Relaxed structures from a DFT study of interstitial Cl near the interface of amorphous HfO2 on amorphous InGaZn4O7

They can include metastable forms and reference structures, such as a clean host or a free molecule. Learned potentials proposed many of the starting structures, and made any amorphous part.

A periodic cell (ClGa11Hf40In11O157Zn44, charge -1), relaxed in r2SCAN:
264
Lattice="11 0 0 0 11 0 0 0 26.5684" pbc="T T T"
O 4.436 8.501 0.138
O 0.326 7.466 0.58
O 3.012 6.407 0.701
In 1.453 2.574 0.79
O 9.736 9.558 0.871
Zn 0.24 10.756 1.02
O 6.68 9.233 1.064
Zn 8.43 5.768 1.224
O 6.343 5.35 1.291
Zn 5.89 1.779 1.371
Zn 2.833 8.314 1.395
O 5.035 0.06 1.516
O 1.204 4.518 1.562
O 1.865 9.916 1.647
In 8.055 10.595 1.571
Zn 4.634 6.088 1.913
O 10.855 1.594 1.978
Zn 3.272 0.093 2.206
Zn 10.234 8.069 2.162
O 7.798 1.508 2.311
O 2.575 1.913 2.474
O 5.374 3.129 2.632
O 8.875 4.181 2.639
Zn 5.575 9.195 2.598
Ga 9.321 2.402 2.717
O 8.669 7.061 2.666
Zn 6.832 4.272 2.856
O 4.302 7.814 2.874
Zn 1.619 5.235 3.238
O 3.581 5.43 3.627
Zn 0.971 1.92 3.685
O 7.101 10.031 3.684
In 3.724 3.204 3.77
O 0.231 6.445 3.819
O 10.284 9.183 3.961
O 4.022 10.626 4.058
In 9.109 5.761 4.201
Zn 5.816 0.318 4.388
O 9.97 1.932 4.484
O 1.752 3.548 4.506
Ga 3.714 7.095 4.548
O 2.252 8.367 4.626
O 7.153 4.879 4.699
Zn 8.248 8.908 4.721
Zn 10.211 10.989 4.706
Ga 0.462 7.968 4.795
O 1.288 0.335 5.1
O 5.038 2.09 5.1
Ga 2.762 10.062 5.19
Zn 6.367 3.382 5.549
O 8.284 7.261 5.699
O 5.074 7.404 5.747
Zn 1.025 4.744 5.917
O 10.021 4.978 5.939
Zn 9.57 3.076 6.12
Zn 6.549 6.174 6.137
O 8.94 10.432 6.115
O 2.35 6.099 6.352
O 6.038 10.862 6.419
Ga 1.209 1.401 6.638
O 0.101 7.973 6.599
Zn 4.689 1.29 6.807
O 7.791 2.437 6.766
Zn 5.365 9.016 6.766
O 0.454 3.022 6.941
O 5.364 4.54 6.921
O 3.324 9.547 6.914
Ga 7.708 0.528 6.959
O 2.862 1.177 7.432
In 9.475 6.622 7.365
Zn 10.264 9.601 7.399
Zn 3.706 5.315 7.489
Zn 1.992 7.665 7.581
O 0.128 0.342 7.711
O 7.633 5.57 7.995
O 6.357 8.374 8.371
O 5.254 2.042 8.526
In 6.595 3.687 8.451
Ga 2.668 10.492 8.481
Zn 0.651 3.919 8.721
O 7.736 0.295 8.768
O 10.697 5.603 8.753
O 9.417 8.431 8.762
O 1.46 9.119 8.84
O 2.612 4.168 8.91
O 3.513 6.931 8.878
Zn 3.329 2.384 9.217
Ga 0.244 0.964 9.449
Zn 4.64 8.395 9.481
In 6.728 6.495 9.63
O 4.201 10.287 9.61
Zn 5.752 0.578 9.656
O 10.669 2.632 9.816
In 7.718 9.371 9.81
O 2.043 0.803 9.852
O 5.359 4.915 10.052
In 10.964 8.976 10.338
Zn 8.286 1.381 10.43
O 7.377 3.142 10.419
O 10.116 10.911 10.396
In 3.299 5.532 10.463
Ga 10.285 5.944 10.483
O 8.433 6.149 10.886
O 6.054 8.029 10.884
O 4.086 2.118 11.045
O 6.915 0.01 11.107
O 0.547 7.134 11.08
Zn 5.581 3.372 11.38
In 3.318 0.007 11.537
O 8.947 8.887 11.503
Zn 8.416 4.297 11.644
O 10.413 4.572 11.728
Zn 10.76 2.649 11.778
O 1.578 9.801 11.914
O 2.281 4.612 12.078
O 3.714 6.908 12.1
Zn 2.071 7.967 12.179
O 9.075 1.622 12.301
Zn 9.4 10.654 12.25
Zn 2.735 2.685 12.389
Zn 8.3 7.412 12.558
Ga 5.158 7.969 12.607
O 4.704 9.763 12.586
O 1.013 1.83 12.953
Zn 6.366 10.805 12.95
Zn 0.554 5.459 13.08
O 5.126 4.029 13.169
O 6.55 7.026 13.414
O 3.692 0.955 13.454
O 8.165 4.114 13.555
Zn 3.465 5.129 13.628
Zn 1.036 10.875 13.685
O 6.526 1.639 13.779
O 1.384 7.122 13.77
Ga 8.262 2.287 13.881
O 9.552 6.658 13.869
O 10.205 9.976 13.861
Zn 6.468 5.091 13.979
Zn 10.734 8.127 14.329
O 7.166 9.588 14.251
O 2.933 3.217 14.382
O 10.916 4.265 14.619
Zn 4.062 10.273 14.599
Hf 4.786 2.254 14.679
O 4.512 8.202 14.688
O 2.173 9.719 14.86
Hf 1.123 2.695 14.984
O 9.325 1.526 15.175
Hf 9.266 5.251 15.337
O 3.084 5.757 15.446
Hf 2.565 7.715 15.414
Hf 8.736 10.326 15.355
Hf 6.508 7.84 15.516
O 0.982 0.849 15.573
O 7.258 5.886 15.606
O 4.743 0.69 15.998
O 5.081 3.769 16.038
O 0.636 7.92 16.143
O 8.467 8.335 16.073
O 8.181 3.738 16.205
O 7.513 0.472 16.5
O 10.245 9.983 16.589
O 1.81 3.317 16.798
Hf 1.296 10.281 16.859
O 5.369 6.57 16.98
O 5.867 9.11 16.969
O 9.797 6.012 17.109
Hf 8.718 2.054 17.227
Hf 3.357 4.65 17.154
O 2.885 8.788 17.169
Hf 6.588 4.704 17.368
Hf 10.087 8.014 17.452
Hf 5.833 0.082 17.647
O 1.927 0.705 18.062
O 10.222 3.508 18.061
Hf 4.463 7.921 18.151
O 10.156 1.012 18.26
O 7.236 2.874 18.325
O 2.969 6.253 18.327
Hf 0.879 2.305 18.516
O 4.875 4.275 18.499
O 0.297 9.376 18.625
O 7.665 5.812 18.725
O 8.699 8.656 18.849
O 4.728 9.869 18.931
O 7.498 0.3 18.961
O 5.064 1.484 19.156
O 2.293 3.812 19.195
Hf 9.544 5.1 19.203
O 0.253 6.813 19.292
Hf 9.347 10.584 19.557
O 5.597 7.41 19.786
Hf 4.175 3.232 20.098
Hf 1.787 5.63 20.138
Hf 7.64 7.679 20.25
Hf 7.203 1.981 20.305
O 8.632 3.636 20.387
Hf 1.041 8.752 20.355
O 0.591 2.001 20.505
O 2.36 10.297 20.476
Hf 4.313 10.963 20.506
O 10.911 4.654 20.749
O 2.694 7.544 20.667
O 8.984 1.118 20.808
O 8.945 6.403 20.934
O 10.864 10.319 21.038
O 3.292 1.655 21.125
O 5.888 3.382 21.099
O 3.543 4.965 21.19
O 8.411 9.455 21.229
O 6.127 0.502 21.366
Hf 9.983 2.745 21.619
Hf 4.634 7.376 21.608
Hf 1.541 0.679 21.787
O 4.612 9.443 21.869
O 10.951 7.936 22.014
O 6.647 8.073 22.086
O 1.377 5.877 22.305
O 5.818 5.88 22.448
Hf 10.147 5.906 22.538
O 7.859 2.494 22.619
Hf 9.857 9.745 22.817
Hf 6.482 10.115 22.764
O 10.819 1.108 22.913
O 1.633 9.676 22.912
O 1.724 3.225 22.952
Hf 6.576 4.046 22.974
Hf 2.942 4.66 23.184
O 10.265 3.962 23.266
O 3.572 7.061 23.316
O 8.206 5.471 23.427
Hf 1.579 7.67 23.383
O 4.636 3.475 23.589
O 8.28 10.78 23.557
O 2.384 0.937 23.696
O 8.876 8.048 23.732
Hf 6.987 7.061 23.848
O 5.775 0.582 24.138
O 0.059 6.694 24.425
O 5.959 8.888 24.436
Hf 0.627 2.342 24.471
Hf 7.822 1.486 24.641
O 10.822 9.499 24.7
Hf 4.136 1.831 24.803
O 7.236 3.517 24.929
O 2.414 5.57 24.948
Hf 1.903 10.374 24.913
O 9.595 2.066 25.111
Zn 9.265 4.161 25.121
O 5.557 5.97 25.063
O 2.29 8.382 25.161
Hf 3.894 7.043 25.486
O 2.531 2.721 25.579
Hf 9.954 7.956 25.663
O 3.7 10.941 25.679
O 0.3 3.789 25.832
O 0.868 0.757 25.998
Hf 5.565 10.112 26.143
Zn 5.952 4.35 26.206
Cl 7.642 7.44 26.236
O 7.278 0.44 26.291
O 5.171 2.564 26.314
O 9.716 5.666 26.346
Hf 0.952 5.614 26.46

A periodic cell (ClGa11Hf40In11O157Zn44, charge +1), relaxed in r2SCAN:
264
Lattice="11 0 0 0 11 0 0 0 26.5684" pbc="T T T"
O 4.436 8.645 0.127
Cl 7.468 7.79 0.153
O 3.066 6.478 0.64
O 0.056 7.157 0.596
In 1.468 2.536 0.827
O 6.774 9.128 0.872
O 9.736 9.538 0.931
Zn 0.229 10.769 1.066
Zn 8.317 5.696 1.236
Zn 5.929 1.755 1.307
O 6.293 5.279 1.326
Zn 2.924 8.355 1.438
O 1.375 4.497 1.499
O 5.199 10.923 1.495
O 1.894 9.934 1.573
In 8.083 10.644 1.59
Zn 4.613 6.046 1.921
O 10.877 1.594 2.01
Zn 3.356 0.075 2.14
Zn 10.217 7.992 2.222
O 7.824 1.521 2.354
O 2.626 1.851 2.463
O 8.902 4.189 2.572
O 5.417 3.002 2.652
O 8.618 7.002 2.657
Zn 5.522 9.22 2.658
Ga 9.353 2.416 2.751
Zn 6.82 4.209 2.89
O 4.327 7.777 2.862
Zn 1.602 5.216 3.223
O 3.594 5.397 3.59
O 7.133 9.988 3.555
Zn 1.016 1.879 3.703
O 0.233 6.484 3.728
In 3.749 3.185 3.759
O 10.302 9.178 3.95
O 4.106 10.561 3.984
In 9.115 5.744 4.206
Zn 5.872 0.347 4.368
O 10.001 1.932 4.5
O 1.764 3.545 4.451
Ga 3.696 7.025 4.598
O 2.281 8.371 4.57
O 7.193 4.822 4.699
Zn 8.277 8.909 4.719
Zn 10.251 10.983 4.728
Ga 0.495 7.966 4.777
O 1.347 0.326 5.085
O 5.039 2.072 5.109
Ga 2.828 10.05 5.15
Zn 6.39 3.344 5.582
O 8.307 7.247 5.68
O 5.124 7.395 5.7
Zn 1.088 4.732 5.908
O 10.083 4.983 5.912
Zn 9.612 3.083 6.144
Zn 6.575 6.149 6.137
O 8.958 10.394 6.089
O 2.45 6.114 6.241
O 6.096 10.844 6.353
Ga 1.243 1.393 6.636
O 0.15 7.945 6.578
Zn 5.409 8.994 6.748
Zn 4.732 1.251 6.817
O 7.834 2.421 6.761
O 0.519 3.036 6.92
O 5.39 4.53 6.911
O 3.373 9.541 6.877
Ga 7.754 0.513 6.956
O 2.893 1.157 7.418
In 9.499 6.62 7.361
Zn 10.331 9.586 7.403
Zn 3.736 5.311 7.491
Zn 2.033 7.677 7.551
O 0.091 0.383 7.672
O 7.656 5.561 7.978
O 6.382 8.364 8.355
O 5.279 2.027 8.52
In 6.61 3.682 8.461
Ga 2.701 10.488 8.465
Zn 0.674 3.913 8.721
O 10.718 5.593 8.741
O 9.445 8.422 8.742
O 7.745 0.282 8.76
O 3.506 6.935 8.844
O 1.44 9.154 8.772
O 2.64 4.172 8.88
Zn 3.347 2.382 9.21
Ga 0.253 0.96 9.431
Zn 4.666 8.382 9.461
In 6.76 6.486 9.623
O 4.216 10.272 9.599
Zn 5.763 0.574 9.675
O 2.054 0.799 9.828
O 10.693 2.632 9.808
In 7.747 9.364 9.799
O 5.367 4.917 10.032
In 10.99 8.975 10.332
Zn 8.298 1.376 10.426
O 7.391 3.141 10.422
In 3.302 5.536 10.448
O 10.128 10.905 10.378
Ga 10.313 5.939 10.476
O 8.458 6.146 10.879
O 6.069 8.02 10.868
O 4.099 2.107 11.034
O 0.591 7.128 11.042
O 6.938 10.996 11.105
Zn 5.589 3.372 11.372
In 3.324 -0.001 11.528
O 8.971 8.879 11.495
Zn 8.435 4.3 11.649
O 10.434 4.574 11.732
Zn 10.78 2.649 11.769
O 1.584 9.796 11.902
O 2.296 4.599 12.064
O 3.723 6.901 12.092
Zn 2.081 7.962 12.18
Zn 9.42 10.648 12.242
O 9.095 1.62 12.289
Zn 2.75 2.676 12.392
Zn 8.305 7.411 12.553
Ga 5.171 7.964 12.587
O 4.711 9.755 12.579
Zn 6.38 10.786 12.947
O 1.02 1.83 12.963
Zn 0.572 5.449 13.088
O 5.141 4.019 13.161
O 3.695 0.952 13.446
O 6.553 7.03 13.414
O 8.177 4.116 13.562
Zn 3.49 5.131 13.595
Zn 1.036 10.878 13.689
O 6.537 1.622 13.771
O 1.377 7.127 13.768
Ga 8.267 2.283 13.855
O 9.542 6.672 13.885
O 10.203 9.981 13.872
Zn 6.477 5.093 13.974
Zn 10.737 8.133 14.33
O 7.16 9.584 14.277
O 2.944 3.216 14.397
O 10.924 4.275 14.639
Zn 4.065 10.267 14.593
Hf 4.798 2.237 14.666
O 4.511 8.212 14.704
O 2.168 9.724 14.864
Hf 1.129 2.696 14.982
O 9.303 1.526 15.174
Hf 9.27 5.267 15.344
O 3.098 5.763 15.406
Hf 2.564 7.719 15.41
Hf 8.733 10.323 15.369
Hf 6.496 7.842 15.528
O 0.976 0.859 15.597
O 7.25 5.896 15.612
O 4.751 0.683 16
O 5.096 3.769 16.016
O 8.455 8.346 16.119
O 8.181 3.763 16.22
O 0.631 7.924 16.156
O 7.525 0.453 16.547
O 10.247 9.991 16.611
O 1.813 3.312 16.812
Hf 1.299 10.28 16.865
O 5.345 6.558 17
O 5.852 9.092 17.009
Hf 3.367 4.631 17.079
O 9.792 6.022 17.137
Hf 8.717 2.069 17.2
O 2.879 8.779 17.174
Hf 6.569 4.702 17.357
Hf 10.085 8.03 17.464
Hf 5.82 0.057 17.657
O 1.915 0.698 18.093
O 10.222 3.503 18.057
Hf 4.436 7.916 18.177
O 10.117 1.017 18.292
O 7.212 2.831 18.306
O 2.933 6.209 18.282
Hf 0.872 2.302 18.526
O 4.845 4.248 18.475
O 7.639 5.796 18.734
O 0.307 9.394 18.654
O 8.727 8.66 18.919
O 7.445 0.233 19.019
O 4.679 9.874 18.951
O 5.055 1.476 19.197
O 2.261 3.782 19.238
Hf 9.512 5.087 19.18
O 0.263 6.849 19.332
Hf 9.333 10.599 19.561
O 5.606 7.41 19.807
Hf 4.143 3.215 20.066
Hf 1.817 5.668 20.053
Hf 7.16 1.95 20.282
Hf 7.626 7.674 20.268
O 8.599 3.615 20.372
Hf 1.016 8.749 20.38
O 0.551 1.986 20.53
Hf 4.298 10.958 20.54
O 2.73 7.572 20.555
O 2.337 10.293 20.568
O 8.937 1.099 20.837
O 10.887 4.658 20.755
O 8.968 6.408 20.883
O 5.864 3.385 21.073
O 10.815 10.316 21.073
O 3.267 1.659 21.155
O 3.552 5.02 21.153
O 8.315 9.472 21.334
O 6.107 0.504 21.429
Hf 9.932 2.722 21.602
Hf 4.617 7.356 21.619
Hf 1.515 0.703 21.824
O 4.669 9.42 21.856
O 10.868 7.961 22.102
O 6.654 7.946 22.152
O 1.377 5.962 22.281
Hf 10.194 5.863 22.42
O 7.848 2.485 22.646
O 5.641 5.854 22.631
Hf 6.532 10.026 22.712
Hf 6.531 4.035 22.913
Hf 9.84 9.807 22.865
O 10.783 1.137 22.98
O 1.7 3.294 22.979
O 1.534 9.716 22.995
Hf 2.947 4.712 23.115
O 8.157 5.464 23.241
O 10.237 3.95 23.256
O 3.518 7.291 23.321
Hf 1.491 7.703 23.482
O 4.581 3.473 23.572
O 8.244 10.817 23.613
O 2.341 0.977 23.741
O 8.735 8.145 23.923
Hf 7.006 6.988 23.967
O 5.684 0.576 24.213
Hf 0.501 2.508 24.495
O 10.99 6.674 24.502
O 5.921 8.868 24.472
Hf 7.77 1.532 24.625
Hf 4.005 1.909 24.782
O 10.756 9.524 24.77
O 7.106 3.537 24.888
O 2.499 5.69 24.857
Zn 9.117 4.289 25.008
Hf 1.789 10.435 24.969
O 9.502 2.181 25.164
O 5.597 6.077 25.232
O 2.185 8.438 25.271
Hf 3.95 7.214 25.427
O 2.383 2.888 25.567
Hf 9.851 7.964 25.678
O 3.593 0.051 25.762
O 0.076 4.086 25.815
O 8.661 6.062 25.898
O 0.777 0.861 26.034
Hf 5.469 10.277 25.984
Zn 5.876 4.339 26.215
O 7.224 0.485 26.348
O 5.035 2.569 26.346
Hf 1.176 5.654 26.427

A periodic cell (ClGa11Hf40In11O157Zn44, charge +1), relaxed in r2SCAN:
264
Lattice="11 0 0 0 11 0 0 0 26.5684" pbc="T T T"
O 7.173 8.926 0.186
O 3.042 6.485 0.591
O 0.012 7.148 0.574
In 1.579 2.524 0.797
O 9.719 9.489 0.98
Zn 0.153 10.794 1.05
Zn 6.049 1.674 1.203
Zn 8.072 5.863 1.171
Cl 6.528 7.773 1.209
O 1.39 4.488 1.411
Zn 2.885 8.371 1.367
O 1.892 9.986 1.423
O 6.167 5.061 1.479
O 5.37 10.751 1.456
In 7.936 10.468 1.574
Zn 3.452 0.077 1.893
Zn 4.5 6.028 1.931
O 10.988 1.595 2.004
O 7.963 1.413 2.218
Zn 10.302 7.951 2.257
O 2.747 1.844 2.397
O 8.879 4.102 2.578
O 8.725 6.926 2.63
Ga 9.419 2.353 2.708
Zn 6.881 3.923 2.905
O 4.133 7.766 2.886
O 5.633 2.436 2.976
Zn 5.363 9.248 2.995
Zn 1.583 5.177 3.153
O 7.14 9.911 3.514
O 3.612 5.325 3.591
Zn 1.086 1.825 3.668
In 3.778 3.168 3.747
O 0.31 6.509 3.716
O 4.13 10.637 3.893
O 10.331 9.165 3.972
Zn 5.787 0.742 4.197
In 9.084 5.659 4.166
O 1.728 3.536 4.358
O 10.006 1.893 4.485
O 7.128 4.775 4.667
Ga 3.613 6.994 4.652
O 2.289 8.434 4.737
Zn 8.278 8.902 4.717
Zn 10.243 10.973 4.712
Ga 0.513 7.967 4.812
O 1.395 0.371 5.085
Ga 2.885 10.136 5.124
O 4.763 2.265 5.358
O 8.277 7.213 5.65
O 5.124 7.473 5.603
Zn 6.281 3.385 5.67
Zn 1.079 4.699 5.833
O 10.075 4.975 5.868
Zn 6.541 6.187 6.045
Zn 9.596 3.073 6.101
O 8.967 10.377 6.088
O 6.152 10.953 6.136
O 2.454 6.082 6.203
Ga 1.228 1.418 6.642
O 0.116 7.894 6.602
Zn 5.49 9.079 6.646
O 7.823 2.45 6.746
O 3.6 9.888 6.834
Ga 7.753 0.539 6.903
Zn 4.664 1.084 6.864
O 0.499 3.062 6.895
O 5.448 4.685 6.984
In 9.479 6.592 7.337
Zn 10.317 9.588 7.403
O 2.821 1.265 7.53
Zn 3.725 5.299 7.509
O 0.071 0.395 7.665
Zn 1.848 7.499 7.679
O 7.756 5.506 8.049
O 6.378 8.383 8.277
O 5.291 2.023 8.5
In 6.639 3.667 8.472
Ga 2.704 10.518 8.472
O 7.708 0.275 8.712
Zn 0.685 3.924 8.698
O 10.83 5.669 8.704
O 9.445 8.421 8.742
O 1.45 9.161 8.707
O 3.453 6.934 8.83
O 2.648 4.193 8.889
Zn 3.356 2.396 9.206
Ga 0.254 0.969 9.424
Zn 4.665 8.383 9.362
In 6.786 6.48 9.597
O 4.215 10.269 9.607
Zn 5.76 0.584 9.677
O 10.713 2.649 9.795
In 7.745 9.37 9.768
O 2.029 0.757 9.887
O 5.386 4.925 10.052
In 10.997 9.005 10.325
Zn 8.306 1.355 10.417
O 7.402 3.124 10.433
Ga 10.341 5.954 10.444
O 10.1 10.925 10.358
In 3.326 5.534 10.463
O 6.073 8.028 10.795
O 8.49 6.154 10.865
O 4.098 2.111 11.026
O 0.607 7.154 11.013
O 6.946 10.994 11.095
Zn 5.597 3.364 11.377
O 8.975 8.895 11.482
In 3.323 10.984 11.533
Zn 8.462 4.302 11.624
O 10.46 4.582 11.697
Zn 10.79 2.648 11.761
O 1.571 9.783 11.902
O 2.312 4.6 12.076
O 3.736 6.917 12.072
Zn 2.083 7.953 12.174
O 9.108 1.615 12.293
Zn 9.422 10.646 12.254
Zn 2.752 2.665 12.389
Zn 8.336 7.415 12.529
Ga 5.199 7.968 12.521
O 4.732 9.749 12.571
Zn 6.395 10.791 12.946
O 1.024 1.818 12.961
Zn 0.583 5.436 13.08
O 5.144 4.016 13.169
O 3.716 0.941 13.445
O 6.57 7.054 13.376
O 8.183 4.112 13.537
Zn 3.485 5.101 13.627
Zn 1.035 10.868 13.691
O 6.543 1.625 13.775
O 1.388 7.112 13.761
Ga 8.276 2.278 13.857
Zn 6.485 5.116 13.927
O 9.556 6.665 13.859
O 10.206 9.972 13.889
Zn 10.746 8.119 14.336
O 7.169 9.601 14.294
O 2.943 3.196 14.394
O 10.923 4.255 14.617
Zn 4.08 10.259 14.592
Hf 4.803 2.235 14.676
O 4.525 8.215 14.719
O 2.178 9.72 14.853
Hf 1.124 2.677 14.984
O 9.313 1.529 15.184
Hf 9.257 5.247 15.298
O 3.092 5.752 15.428
Hf 2.584 7.715 15.395
Hf 8.754 10.309 15.402
Hf 6.508 7.855 15.518
O 0.976 0.841 15.609
O 7.236 5.896 15.576
O 4.761 0.681 16.008
O 5.077 3.762 16.038
O 0.646 7.925 16.149
O 8.47 8.334 16.115
O 8.16 3.755 16.201
O 7.54 0.447 16.57
O 10.258 9.974 16.667
O 1.816 3.289 16.809
Hf 1.311 10.25 16.866
O 5.361 6.565 17
O 5.88 9.092 17.032
Hf 3.352 4.628 17.11
O 9.768 5.998 17.078
Hf 8.72 2.077 17.208
O 2.902 8.771 17.155
Hf 6.567 4.715 17.34
Hf 10.118 7.983 17.484
Hf 5.824 0.06 17.668
O 10.228 3.49 18.042
O 1.912 0.664 18.113
Hf 4.452 7.924 18.172
O 10.109 1.008 18.314
O 7.22 2.853 18.313
O 2.935 6.226 18.314
Hf 0.872 2.275 18.523
O 4.855 4.277 18.485
O 7.654 5.831 18.721
O 0.402 9.296 18.671
O 8.753 8.654 18.921
O 7.431 0.25 19.045
O 4.663 9.892 18.963
Hf 9.547 5.099 19.145
O 5.067 1.495 19.213
O 2.265 3.797 19.209
O 0.165 6.692 19.214
Hf 9.3 10.6 19.589
O 5.561 7.37 19.819
Hf 1.781 5.675 20.044
Hf 4.14 3.237 20.064
Hf 7.612 7.615 20.217
Hf 7.159 1.983 20.3
O 8.606 3.623 20.373
O 0.554 1.987 20.523
Hf 1.053 8.848 20.456
O 2.662 7.549 20.628
Hf 4.329 10.989 20.567
O 2.364 10.341 20.694
O 10.884 4.64 20.761
O 8.923 1.119 20.863
O 8.953 6.378 20.88
O 5.858 3.438 21.08
O 10.8 10.36 21.08
O 3.29 1.703 21.16
O 3.482 4.954 21.221
O 8.307 9.476 21.313
O 6.127 0.516 21.456
Hf 9.944 2.744 21.578
Hf 4.628 7.346 21.67
O 4.747 9.397 21.8
Hf 1.538 0.801 21.906
O 6.707 7.85 22.111
O 10.854 7.948 22.082
O 1.328 5.902 22.325
Hf 10.154 5.867 22.417
Hf 6.643 9.931 22.6
O 7.798 2.526 22.663
O 5.572 5.881 22.787
O 1.575 3.074 22.889
Hf 6.462 4.063 22.935
Hf 9.91 9.861 22.93
O 10.765 1.111 23.043
Hf 2.785 4.546 23.116
O 1.35 9.725 23.057
O 10.185 3.951 23.253
O 8.14 5.479 23.28
O 3.487 7.464 23.335
Hf 1.448 7.675 23.493
O 4.519 3.468 23.596
O 8.237 10.858 23.577
O 2.523 0.826 23.743
O 8.694 8.254 23.958
Hf 7.037 7.008 24.089
O 5.63 0.67 24.272
O 5.932 8.871 24.363
O 10.902 6.73 24.516
Hf 7.719 1.542 24.58
Hf 0.325 2.546 24.552
Hf 3.992 1.896 24.836
O 2.433 5.725 24.767
O 7.047 3.574 24.925
O 10.678 9.628 24.883
Zn 9 4.415 25.008
Hf 1.772 10.429 25.035
O 9.415 2.193 25.218
O 2.082 8.422 25.301
O 2.283 2.983 25.445
O 5.607 6.152 25.381
Hf 3.915 7.223 25.378
Hf 9.745 8.042 25.746
O 10.905 4.199 25.775
O 3.579 0.128 25.917
O 8.418 6.351 25.869
Hf 5.495 10.258 25.889
O 0.763 0.926 26.022
Zn 5.785 4.351 26.23
O 7.197 0.482 26.318
Hf 1.117 5.682 26.366
O 4.916 2.62 26.493
O 4.359 8.717 26.566
